Calculated properties

crystal; case; theory; d_min(Ag–Te), q = 0 [Å]; distance of the Ag atom from the lattice site, charge 0 [Å]; d_min(Ag–Te), q = -1 [Å]; distance of the Ag atom from the lattice site, charge -1 [Å]
zinc-blende CdTe; Ag(Cd); HSE06; 2.76; 0.01; 2.77; 0.00